RuSi (Pm-3m), suspended (100)-oriented film, 3.06 nm in thickness,, 21 atomic planes, both outermost planes Si, [010] transport at 300 K by PBEsol + non-self-consistent spin-orbit coupling on rescaled r2SCAN geometries (remark: not checked against measurements) => ballistic conductance per width (Fermi level shifted by -0.2 eV) 20.9 G₀/nm, ballistic conductance per width (Fermi level shifted by -0.1 eV) 20.2 G₀/nm, ballistic conductance per width (Fermi level shifted by +0.1 eV) 17.8 G₀/nm, ballistic conductance per width (Fermi level shifted by +0.2 eV) 17.3 G₀/nm
NbSi2 (P6222), free-standing 0.79 nm thick (10-10) film, 11 atomic layers, both faces Si-terminated and cut 0.66 Å above the next Si layer, 300 K, current along [0001] by r²SCAN (remark: not checked against measurements) => ballistic conductance per width (Fermi level shifted by -0.2 eV) 4.56 G₀/nm, ballistic conductance per width (Fermi level shifted by -0.1 eV) 2.78 G₀/nm, ballistic conductance per width (Fermi level shifted by +0.1 eV) 3.47 G₀/nm, ballistic conductance per width (Fermi level shifted by +0.2 eV) 3.40 G₀/nm
NiSi (Pnma), suspended (010)-oriented film, 3 nm in thickness,, 18 atomic planes, ordered array of 3.5 N adatoms per nm² on the upper surface, at 300 K, current flow in the [001] direction by RPBE on rescaled r2SCAN geometries (remark: not checked against measurements) => ballistic conductance per width 13.3 G₀/nm, ballistic conductance per cross-sectional area 0.338 ×10¹⁵ S/m², ratio to the bulk's ballistic conductance per area 0.689, ratio to the bulk's conductivity (at the same constant relaxation time) 0.462, ratio to the clean film's ballistic conductance (along the same crystal direction) 0.858
TiSi2 (Cmcm), suspended (001)-oriented film, 1.07 nm in thickness,, 6-layer slab at 300 K, current in the [1-10] direction by PBEsol on rescaled r2SCAN geometries (remark: not checked against measurements) => ballistic conductance per width (Fermi level shifted by -0.2 eV) 5.62 G₀/nm, ballistic conductance per width (Fermi level shifted by -0.1 eV) 4.79 G₀/nm, ballistic conductance per width (Fermi level shifted by +0.1 eV) 3.25 G₀/nm, ballistic conductance per width (Fermi level shifted by +0.2 eV) 3.36 G₀/nm
WC (P-6m2), free-standing 1.28 nm thick (0001) film, 9 atomic layers, both faces W-terminated, with 6.8 N atoms/nm² adsorbed in an ordered layer on the top face, 300 K, current along [11-20] by PBEsol on rescaled r2SCAN geometries (remark: not checked against measurements) => ballistic conductance per width 8.13 G₀/nm, ballistic conductance per cross-sectional area 0.495 ×10¹⁵ S/m², ratio to the bulk's ballistic conductance per area 1.63, ratio to the bulk's conductivity (at the same constant relaxation time) 1.38, ratio to the clean film's ballistic conductance (along the same crystal direction) 1.16
Pt2Si (I4/mmm), suspended (101)-oriented film, 1.65 nm in thickness,, 15 atomic layers thick, terminated on each side by Pt 0.82 Å above the next Si plane before relaxation, current in the [010] direction at 300 K by r²SCAN (remark: not checked against measurements) => ballistic conductance per width 9.89 G₀/nm, ballistic conductance per cross-sectional area 0.466 ×10¹⁵ S/m², ratio to the bulk's ballistic conductance per area 0.937, ratio to the bulk's conductivity (at the same constant relaxation time) 0.727
PtAl (P213), suspended (100)-oriented film, 3.9 nm in thickness,, thickness: 32 atomic layers, termination on both faces: Al/Pt cut 0.92 Å above the next Al/Pt layer, temperature: 300 K, current direction: less conductive in-plane <100> by PBEsol + non-self-consistent spin-orbit coupling on rescaled r2SCAN geometries (remark: not checked against measurements) => ballistic conductance per width (Fermi level shifted by -0.2 eV) 13.5 G₀/nm, ballistic conductance per width (Fermi level shifted by -0.1 eV) 10.2 G₀/nm, ballistic conductance per width (Fermi level shifted by +0.1 eV) 7.47 G₀/nm, ballistic conductance per width (Fermi level shifted by +0.2 eV) 7.89 G₀/nm
Ru2Al3 (I4/mmm), free-standing 0.44 nm thick (110) film, 2 atomic layers, 300 K, current along [1-1-1] by PBEsol on rescaled r2SCAN geometries (remark: not checked against measurements; functionals differ widely on its moments) => ballistic conductance per width 3.36 G₀/nm, ballistic conductance per cross-sectional area 0.599 ×10¹⁵ S/m², ratio to the bulk's ballistic conductance per area 1.81, ratio to the bulk's conductivity (at the same constant relaxation time) 1.38
Ni (Fm-3m), free-standing 0.2 nm thick (111) film, 1 atomic layer, 300 K, current along [1-21] by r2SCAN on rescaled PBEsol geometries (remark: not checked against measurements) => ballistic conductance per width (Fermi level shifted by -0.2 eV) 6.26 G₀/nm, ballistic conductance per width (Fermi level shifted by -0.1 eV) 6.48 G₀/nm, ballistic conductance per width (Fermi level shifted by +0.1 eV) 6.96 G₀/nm, ballistic conductance per width (Fermi level shifted by +0.2 eV) 6.65 G₀/nm
AuAl2 (Fm-3m), free-standing 0.8 nm thick (100) film, 5 atomic layers, both faces Al-terminated, 300 K, current along [001] by r²SCAN (remark: not checked against measurements) => ballistic conductance per width 9.59 G₀/nm, ballistic conductance per cross-sectional area 0.928 ×10¹⁵ S/m², ratio to the bulk's ballistic conductance per area 1.27, ratio to the bulk's conductivity (at the same constant relaxation time) 0.860
Co (Fm-3m), suspended (100)-oriented film, 2.94 nm in thickness,, 17-layer slab at 300 K, current in the [001] direction by GGA-PBEsol (remark: not checked against measurements; a lower magnetic state may have been missed) => ballistic conductance per width (Fermi level shifted by -0.2 eV) 54.9 G₀/nm, ballistic conductance per width (Fermi level shifted by -0.1 eV) 56.8 G₀/nm, ballistic conductance per width (Fermi level shifted by +0.1 eV) 58.4 G₀/nm, ballistic conductance per width (Fermi level shifted by +0.2 eV) 57.4 G₀/nm
Al2Sc (Fd-3m), suspended (100)-oriented film, 1.07 nm in thickness,, 11 layers, Al on both surfaces, 300 K, current ∥ less conductive in-plane <110> by r²SCAN (remark: not checked against measurements) => ballistic conductance per width 4.74 G₀/nm, ballistic conductance per cross-sectional area 0.343 ×10¹⁵ S/m², ratio to the bulk's ballistic conductance per area 0.630, ratio to the bulk's conductivity (at the same constant relaxation time) 0.373
Al3Ti (I4/mmm), free-standing 1.13 nm thick (101) film, D022 structure, 13 atomic layers, both faces Al-terminated and cut 0.87 Å above the next Al layer, 300 K, current along [1-1-1] by r²SCAN (remark: not checked against measurements) => ballistic conductance per width (Fermi level shifted by -0.2 eV) 7.12 G₀/nm, ballistic conductance per width (Fermi level shifted by -0.1 eV) 6.42 G₀/nm, ballistic conductance per width (Fermi level shifted by +0.1 eV) 4.56 G₀/nm, ballistic conductance per width (Fermi level shifted by +0.2 eV) 4.12 G₀/nm
Pt (Fm-3m), suspended (111)-oriented film, 0.68 nm in thickness,, 3 atomic planes, ordered array of 7.5 Cl adatoms per nm² on the upper surface, at 300 K, current flow in the [10-1] direction by RPBE on rescaled PBEsol geometries (remark: not checked against measurements; the adsorbed atoms are so close that they probably repel and overlap) => ballistic conductance per width 12.5 G₀/nm, ballistic conductance per cross-sectional area 1.40 ×10¹⁵ S/m², ratio to the bulk's ballistic conductance per area 0.696, ratio to the bulk's conductivity (at the same constant relaxation time) 0.554, ratio to the clean film's ballistic conductance (along the same crystal direction) 0.773
ZrSi2 (Cmcm), suspended (010)-oriented film, 2.48 nm in thickness,, 16 atomic layers thick, terminated on each side by Si 2.14 Å above the next Zr plane before relaxation, current in the [001] direction at 300 K by RPBE on rescaled r2SCAN geometries (remark: not checked against measurements) => ballistic conductance per width (Fermi level shifted by -0.2 eV) 15.6 G₀/nm, ballistic conductance per width (Fermi level shifted by -0.1 eV) 15.3 G₀/nm, ballistic conductance per width (Fermi level shifted by +0.1 eV) 13.5 G₀/nm, ballistic conductance per width (Fermi level shifted by +0.2 eV) 13.2 G₀/nm
VSi2 (P6222), free-standing 1.05 nm thick (0001) film, 5 atomic layers, 300 K, current along [10-10] by PBEsol on rescaled r2SCAN geometries (remark: not checked against measurements) => ballistic conductance per width 5.69 G₀/nm, ballistic conductance per cross-sectional area 0.419 ×10¹⁵ S/m², ratio to the bulk's ballistic conductance per area 0.988, ratio to the bulk's conductivity (at the same constant relaxation time) 1.03, share of the ballistic conductance in the majority spin channel 46 %
MoP (P-6m2), free-standing 1.13 nm thick (11-20) film, 7 atomic layers, with 5.6 O atoms/nm² adsorbed in an ordered layer on the top face, 300 K, current along [0001] by RPBE on rescaled r2SCAN geometries (remark: not checked against measurements; functionals differ widely on its moments) => ballistic conductance per width 6.01 G₀/nm, ballistic conductance per cross-sectional area 0.409 ×10¹⁵ S/m², ratio to the bulk's ballistic conductance per area 0.555, ratio to the bulk's conductivity (at the same constant relaxation time) 0.310
TaC (Fm-3m), suspended (100)-oriented film, 2.9 nm in thickness,, 13-layer slab at 300 K, current in the [001] direction by r²SCAN (remark: not checked against measurements) => ballistic conductance per width (Fermi level shifted by -0.2 eV) 31.5 G₀/nm, ballistic conductance per width (Fermi level shifted by -0.1 eV) 32.8 G₀/nm, ballistic conductance per width (Fermi level shifted by +0.1 eV) 35.5 G₀/nm, ballistic conductance per width (Fermi level shifted by +0.2 eV) 37.2 G₀/nm
Ta2Si (I4/mcm), suspended (101)-oriented film, 1.17 nm in thickness,, 18 atomic layers thick, terminated on each side by Ta 0.34 Å above the next Si plane before relaxation, current in the [1-1-1] direction at 300 K by RPBE on rescaled r2SCAN geometries (remark: not checked against measurements) => ballistic conductance per width 4.65 G₀/nm, ballistic conductance per cross-sectional area 0.305 ×10¹⁵ S/m², ratio to the bulk's ballistic conductance per area 0.687, ratio to the bulk's conductivity (at the same constant relaxation time) 0.321
NbAs (I41md), suspended (001)-oriented film, 2.95 nm in thickness,, 20 atomic planes, different top and bottom terminations (top: Nb), ordered array of 8.3 O adatoms per nm² on the upper surface, at 300 K, current flow in the poorer-conducting in-plane ⟨100⟩ direction by RPBE on rescaled r2SCAN geometries (remark: not checked against measurements) => ballistic conductance per width 6.29 G₀/nm, ballistic conductance per cross-sectional area 0.164 ×10¹⁵ S/m², ratio to the bulk's ballistic conductance per area 3.07, ratio to the bulk's conductivity (at the same constant relaxation time) 2.64, ratio to the clean film's ballistic conductance (along the same crystal direction) 0.825
Au (Fm-3m), suspended (111)-oriented film, 0.71 nm in thickness,, 3 atomic planes, ordered array of 6.8 O adatoms per nm² on the upper surface, at 300 K, current flow in the [1-21] direction by RPBE on rescaled r2SCAN geometries (remark: not checked against measurements; partly reconstructed from the ideal cut) => ballistic conductance per width 4.87 G₀/nm, ballistic conductance per cross-sectional area 0.519 ×10¹⁵ S/m², ratio to the bulk's ballistic conductance per area 0.621, ratio to the bulk's conductivity (at the same constant relaxation time) 0.474, ratio to the clean film's ballistic conductance (along the same crystal direction) 0.598
OsAl (Pm-3m), suspended (111)-oriented film, 0.43 nm in thickness,, 5 atomic planes, both outermost planes Al, [10-1] transport at 300 K by PBEsol on rescaled r2SCAN geometries (remark: not checked against measurements; functionals differ widely on its moments) => ballistic conductance per width (Fermi level shifted by -0.2 eV) 6.76 G₀/nm, ballistic conductance per width (Fermi level shifted by -0.1 eV) 6.46 G₀/nm, ballistic conductance per width (Fermi level shifted by +0.1 eV) 5.37 G₀/nm, ballistic conductance per width (Fermi level shifted by +0.2 eV) 4.87 G₀/nm
ScAl (Pm-3m), suspended (110)-oriented film, 0.48 nm in thickness,, 2-layer slab at 300 K, current in the [001] direction by PBEsol on rescaled r2SCAN geometries (remark: not checked against measurements) => ballistic conductance per width (Fermi level shifted by -0.2 eV) 3.10 G₀/nm, ballistic conductance per width (Fermi level shifted by -0.1 eV) 3.31 G₀/nm, ballistic conductance per width (Fermi level shifted by +0.1 eV) 4.04 G₀/nm, ballistic conductance per width (Fermi level shifted by +0.2 eV) 3.87 G₀/nm
IrAl (Pm-3m), suspended (110)-oriented film, 5.08 nm in thickness,, 24-layer slab at 300 K, current in the [001] direction by PBEsol on rescaled r2SCAN geometries (remark: not checked against measurements) => ballistic conductance per width 25.2 G₀/nm, ballistic conductance per cross-sectional area 0.384 ×10¹⁵ S/m², ratio to the bulk's ballistic conductance per area 1.12, ratio to the bulk's conductivity (at the same constant relaxation time) 0.899